Calculated properties

rev-vdW-DF2//r2SCAN+rVV10 predicts that CoCp(CO)2 adsorbed on dried amorphous SiO2, with strained, exposed Si and 1.4 free OH per nm² (molecular adsorption, coverage 0.69 nm⁻²) (remark: the same calculation in r2SCAN+rVV10 missed its lab check; one small patch, and a learned potential made the glass; the surface is metastable, as it has a lower form; at best metastable, as a reacted form is lower in r2SCAN+rVV10) has an E_ads (negative for stable adsorption) of -0.75 eV.
r2SCAN + transition-state theory predicts that H at an interstitial site in amorphous In-Ga-Zn oxide (In:Ga:Zn = 2:1:2 at. ratio) (realization no. 5 of the 161-atom cell) (remark: a learned potential made the glass; not checked against measurements) has an isotope ratio of diffusion coefficients DH/DD at T = 100 °C of 3.0, an isotope ratio of diffusion coefficients DH/DD at T = 200 °C of 2.2, an isotope ratio of diffusion coefficients DH/DD at T = 300 °C of 1.8 and an isotope ratio of diffusion coefficients DH/DD at T = 400 °C of 1.7.
ωB97M-V//PBE0-D3(BJ) predicts that the gas-phase reaction SiH2(NHtBu)2 + NH3 → SiH2(NH2)(NHtBu) + tBuNH2 (remark: not checked against measurements; the barrier from the reactants' complex may be much higher) has a single-step enthalpy of the transition state relative to separated reactants at 298 K of 113.1 kJ mol⁻¹, a ΔG‡ (298 K, 1 bar), one step, relative to separated reactants of 162 kJ mol⁻¹, a ΔG‡ (500 K, 1 bar), one step, relative to separated reactants of 196 kJ mol⁻¹ and a ΔG‡ (700 K, 1 bar), one step, relative to separated reactants of 230 kJ mol⁻¹.
r2SCAN+rVV10 gives Pbcn-Hf0.5Zr0.5O2 containing 3.12 at.% Gd (cation basis) and 1.56 at.% F (anion basis) (unstressed, disorder represented by a single Zr16Hf15GdO63F quasirandom cell) (remark: not checked against measurements) a shortest edge length of the pseudo-cubic unit cell of 4.985 Å, an intermediate pseudo-cubic cell parameter of 5.203 Å and a largest pseudocubic lattice parameter of 5.664 Å.
ωB97X-D3(BJ) predicts that gaseous GaMe2(OH2)⁺ (singlet, cation of: aquadimethylgallium) has a ZPE of 2.657 eV.
DD-PBE0 predicts that a-Ga2O3:O_i (site that forms a peroxide in charge state 0, with O–Ga bond lengths of 1.92 and 2.08 Å for one O and 1.89 and 2.10 Å for the other, EF at the CBM, referenced to ½O2) (remark: a learned potential made the glass; not checked against measurements, and a related check on crystals missed; one site in one model; includes a lasting rearrangement of the glass) has a formation energy in charge state -2 of -3.09 eV.
r2SCAN + transition-state theory with r2SCAN vibrations gives the Rh adatom on Rh-terminated Pnma Rh2Si(100) (ideal bulk truncation, energetically most favorable termination) (remark: this method missed its lab check on pure metals' adatoms; a lower path may exist) a log10 of the defect diffusion coefficient in cm²/s at 300 °C perpendicular to [010] of -14.8, a log10 of the surface mass-transport diffusivity δD (cm³/s) at 100 °C across [010], stoichiometric crystal of -36.4, a log10 of the surface mass-transport diffusivity δD (cm³/s) at 300 °C across [010], stoichiometric crystal of -26.9 and a log10 of the surface mass-transport diffusivity δD (cm³/s) at 400 °C across [010], stoichiometric crystal of -24.2.
transition-state theory on r2SCAN+rVV10 gives the reaction Si3H8(g) + H* → SiH3* + Si2H6(g) (exchange with a surface group; the molecule's Si atom gives one of its own H atoms to the leaving group, and takes the surface's) at a surface Si atom on hydrogen-passivated silicon (001) surface with 2×1 periodicity (2.36 nm² surface cell) (remark: not checked against measurements) a log10(rate/s⁻¹) per free site from the gas at 1 Torr, 400 °C of -10.2, a log10(rate/s⁻¹) per free site from the gas at 1 Torr, 600 °C of -7.6, a log10(rate/s⁻¹) per free site from the gas at 1 Torr, 800 °C of -5.9, a log10(rate/s⁻¹) per free site from the gas at 1 Torr, 1000 °C of -4.7, a lg(k/s⁻¹), adsorbed state → TS, at 400 °C of -1.1 and a lg(k/s⁻¹), adsorbed state → TS, at 600 °C of 2.0.